Computed values

- Al4InSb5 (Imm2): r2SCAN+rVV10 volume 30.2 Å³ per atom
- ZrCaBa2H2O4 (P4/mbm): r2SCAN+U ΔSCF, scaled to measurement estimated energy of Ce³⁺'s lowest 4f-5d absorption 1.37 eV